Crystal & Case & Method & Remark & Result \\
\hline
hydroxylated (001) face of monoclinic-phase HfO$_2$ bearing 7.6 bridging OH groups per square nanometer & Cl atom (in Cl4Ta; bonded to Ta, and to Hf of the surface) of the adsorbed product of the step O-H* + TaCl5 → O-TaCl4* + HCl, adsorption density 0.95 nm⁻² & PBEsol ΔSCF on r2SCAN+rVV10 geometries & not checked against measurements; the product may have lower forms & Cl 2p3/2 XPS chemical shift from gas-phase TaCl$_5$ (reference averaged over its chemically distinct Cl atoms bonded to Ta) -2.08 eV \\
AlN(0001) surface with 3/4 of the topmost Al atoms terminated by NH$_2$ and the remaining 1/4 by NH$_3$ & Cl atom (bonded to Hf; accepting an H bond from N; one of 4 alike) of intact adsorbed HfCl4, adsorption density 1.00 nm⁻² & r2SCAN ΔSCF on r2SCAN+rVV10 geometries & not checked against measurements; the slab has an unscreened polarization field & Cl 2p3/2 core-electron binding energy shift (ΔCEBE) relative to Cl bound to Hf in an isolated HfCl$_4$ molecule -4.67 eV; ΔBE_initial(Cl 2p3/2) vs. Cl bonded to Hf in HfCl$_4$(g) -3.46 eV; final-state term of ΔBE(Cl 2p3/2) vs. gas-phase HfCl$_4$ (reference Cl bonded to Hf) -1.21 eV \\
amorphous Al2O3 with 7.2 F per nm² & Cl atom (bonded to Al, and to Al of the surface) of intact adsorbed AlMe2Cl, coverage 0.90 per nm² & r2SCAN ΔSCF on r2SCAN+rVV10 geometries & not checked against measurements; one small patch, and a learned potential made the glass; the surface is metastable, as it has a lower form; a bond of the surface opens & core-level Cl 2p3/2 binding-energy shift (relative to Cl bonded to Al in gaseous AlMe2Cl) 0.50 eV; initial-state part of the Cl 2p3/2 shift (relative to Cl bonded to Al in gaseous AlMe2Cl) 1.46 eV; final-state (screening) part of the Cl 2p3/2 shift (relative to Cl bonded to Al in gaseous AlMe2Cl) -0.96 eV \\
low-cristobalite SiO$_2$ (101) facet terminated by single silanols at 4.9/nm² & Cl atom (in ClH2HfO2; bonded to Hf; accepting an H bond from O) of the adsorbed product of the step O-HfCl2(OH)* + H2O → O-HfCl(OH)2* + HCl (earlier: HfCl4 binds at O-H and loses Cl as HCl, then H2O replaces the grafted group's Cl with OH, releasing HCl), adsorption density 0.61 nm⁻² & PBEsol ΔSCF on r2SCAN+rVV10 geometries & not checked against measurements; the product may have lower forms & Cl 2p3/2 core-electron binding energy shift (ΔCEBE) relative to Cl bound to Hf in an isolated HfCl$_4$ molecule -1.19 eV \\
clean (100) surface of silicon with p(2×2) ordering of buckled dimers & Cl atom (bonded to Si of the surface) of reacted SiH3Cl (split into SiH3 (on Si) and Cl (on Si)), adsorption density 0.85 nm⁻² & r2SCAN ΔSCF on r2SCAN+rVV10 geometries & not checked against measurements; other products may be lower & Cl 2p3/2 core-electron binding energy shift (ΔCEBE) relative to Cl bound to Si in an isolated SiH$_3$Cl molecule -2.24 eV; ΔBE_initial(Cl 2p3/2) vs. Cl bonded to Si in SiH$_3$Cl(g) 0.16 eV; final-state term of ΔBE(Cl 2p3/2) vs. gas-phase SiH$_3$Cl (reference Cl bonded to Si) -2.40 eV \\
Mo(110) surface with a 1/2 ML (2×1) oxygen overlayer in threefold sites & Cl atom (bonded to 3 Mo of the surface) of reacted MoCl5 (split into Cl4Mo (on Mo and O) and Cl (on Mo)), adsorption density 0.89 nm⁻² & r2SCAN ΔSCF on r2SCAN+rVV10 geometries & not checked against measurements; other products may be lower & Cl 2p3/2 BE shift (after adding the work function of the surface without adsorbates, reference: Cl attached to H in HCl vapor) -3.45 eV; Cl 2p3/2 binding-energy shift excluding final-state relaxation, relative to Cl bound to H in gaseous HCl and aligned to the vacuum level by adding the adsorbate-free work function 0.86 eV; electronic relaxation part of the work-function-corrected chlorine 2p3/2 XPS shift vs. Cl attached to H in HCl vapour (Φ of the adsorbate-free surface added) -4.31 eV \\
bare CoSi2(111), ending in a Si-Co-Si trilayer & Cl atom (bonded to Si of the surface) of reacted TaCl5 (split into Cl3Ta (on Co and Si), Cl (on Si) and Cl (on Co and Si)), coverage 0.91 per nm² & r2SCAN ΔSCF on r2SCAN+rVV10 geometries & not checked against measurements; other products may be lower & Cl 2p3/2 XPS chemical shift (work function of the adsorbate-free surface added) from the average of the chemically distinct Cl atoms bonded to Ta in gas-phase TaCl$_5$ -2.31 eV; initial-state part of the Cl 2p3/2 shift (relative to Cl bonded to Ta in gaseous TaCl5, the mean over its unlike such atoms, after adding the adsorbate-free surface's work function) -0.46 eV; final-state (screening) part of the Cl 2p3/2 shift (relative to Cl bonded to Ta in gaseous TaCl5, the mean over its unlike such atoms, after adding the adsorbate-free surface's work function) -1.85 eV \\
bare NiSi(010), in the setting Pnma, whose b is the shortest axis & Cl atom (bonded to Zr, and to Si of the surface) of intact adsorbed ZrCl4, coverage 0.89 per nm² & r2SCAN ΔSCF on r2SCAN+rVV10 geometries & not checked against measurements; the thin slab distorts; the surface is metastable, as it has a lower form; a bond of the surface opens & Cl 2p3/2 BE shift (after adding the work function of the surface without adsorbates, reference: Cl attached to Zr in ZrCl$_4$ vapor) -2.02 eV; Cl 2p3/2 binding-energy shift excluding final-state relaxation, relative to Cl bound to Zr in gaseous ZrCl$_4$ and aligned to the vacuum level by adding the adsorbate-free work function 0.45 eV; electronic relaxation part of the work-function-corrected chlorine 2p3/2 XPS shift vs. Cl attached to Zr in ZrCl$_4$ vapour (Φ of the adsorbate-free surface added) -2.47 eV \\
0.25 ML O(hcp)/Ru(0001)-(2×2) & Cl atom (bonded to 2 Ru of the surface) of reacted MoO2Cl2 (split into ClMoO2 (on O and Ru) and Cl (on Ru)), adsorption density 0.99 nm⁻² & RPBE ΔSCF on r2SCAN+rVV10 geometries & not checked against measurements; other products may be lower & Cl 2p3/2 BE shift (after adding the work function of the surface without adsorbates, reference: Cl attached to Mo in MoO$_2$Cl$_2$ vapor) -3.08 eV \\
bare Ir(111) slab & Cl atom (in Cl2Si; bonded to Si) of reacted SiHCl3 (split into Cl2Si (on Ir), H (on Ir) and Cl (on Ir)), adsorption density 0.98 nm⁻² & PBEsol ΔSCF on r2SCAN+rVV10 geometries & not checked against measurements; other products may be lower & Cl 2p3/2 BE shift (after adding the work function of the surface without adsorbates, reference: Cl attached to Si in SiHCl$_3$ vapor) -1.87 eV \\
clean amorphous InGaZnO$_4$ & Cl atom (bonded to Cl, and to Zn of the surface) of intact adsorbed Cl2, adsorption density 0.86 nm⁻² & r2SCAN ΔSCF on r2SCAN+rVV10 geometries & not checked against measurements; one small patch, and a learned potential made the glass; partly dissociated, with a bond stretched by over 18%; at best metastable, as a reacted form is lower & Cl 2p3/2 binding energy shift relative to Cl bonded to Cl in gas-phase Cl$_2$ -3.33 eV; initial-state part of the Cl 2p3/2 XPS chemical shift relative to chlorine bonded to one neighboring chlorine in Cl$_2$ vapor -0.73 eV; final-state effect on the chlorine 2p3/2 core-level shift from chlorine bonded to another Cl atom in an isolated Cl$_2$ molecule -2.60 eV \\
bare NiAl(110) surface & Cl atom (in Cl3Si; bonded to Si; one of 2 alike) of reacted SiCl4 (split into Cl3Si (on Al and Ni) and Cl (on Al and Ni)), adsorption density 1.08 nm⁻² & RPBE ΔSCF on r2SCAN+rVV10 geometries & not checked against measurements; other products may be lower & Cl 2p3/2 BE shift (after adding the work function of the surface without adsorbates, reference: Cl attached to Si in SiCl$_4$ vapor) -2.88 eV \\
hydroxyl-terminated bixbyite Y$_2$O$_3$(111) with 3.1 bridging OH groups per square nanometer & Cl atom (in Cl3Hf; bonded to Hf, and to Y of the surface) of the adsorbed product of the step O-H* + HfCl4 → O-HfCl3* + HCl, adsorption density 0.52 nm⁻² & PBEsol ΔSCF on r2SCAN+rVV10 geometries & not checked against measurements; the product may have lower forms & Cl 2p3/2 core-electron binding energy shift (ΔCEBE) relative to Cl bound to Hf in an isolated HfCl$_4$ molecule -3.31 eV \\
clean (0001) surface of β-Si$_3$N$_4$ & Cl atom (bonded to Si of the surface; one of 3 alike) of reacted AlCl3 (split into Al (on N) and 3 × Cl (on Si)), adsorption density 0.67 nm⁻² & r2SCAN ΔSCF on r2SCAN+rVV10 geometries & not checked against measurements; the surface is metastable, as it has a lower form; other products may be lower & Cl 2p3/2 core-electron binding energy shift (ΔCEBE) relative to Cl bound to Al in an isolated AlCl$_3$ molecule -1.32 eV; ΔBE_initial(Cl 2p3/2) vs. Cl bonded to Al in AlCl$_3$(g) 0.22 eV; final-state term of ΔBE(Cl 2p3/2) vs. gas-phase AlCl$_3$ (reference Cl bonded to Al) -1.54 eV \\
bare Cu(111) & Cl atom (bonded to Zn, and to Cu of the surface; one of 2 alike) of intact adsorbed ZnCl2, coverage 1.14 per nm² & r2SCAN ΔSCF on r2SCAN+rVV10 geometries & not checked against measurements; at best metastable, as a reacted form is lower & Cl 2p3/2 BE shift (after adding the work function of the surface without adsorbates, reference: Cl attached to Zn in ZnCl$_2$ vapor) -3.25 eV; Cl 2p3/2 binding-energy shift excluding final-state relaxation, relative to Cl bound to Zn in gaseous ZnCl$_2$ and aligned to the vacuum level by adding the adsorbate-free work function -0.13 eV; electronic relaxation part of the work-function-corrected chlorine 2p3/2 XPS shift vs. Cl attached to Zn in ZnCl$_2$ vapour (Φ of the adsorbate-free surface added) -3.12 eV \\
(0001) face of SiC (4H polytype) bearing one OH per uppermost Si atom & Cl atom (bonded to Al; accepting an H bond from O; one of 3 alike) of intact adsorbed AlCl3, adsorption density 1.02 nm⁻² & HSE06 ΔSCF on r2SCAN+rVV10 geometries & not checked against measurements; an idealized termination & Cl 2p3/2 core-electron binding energy shift (ΔCEBE) relative to Cl bound to Al in an isolated AlCl$_3$ molecule -3.65 eV \\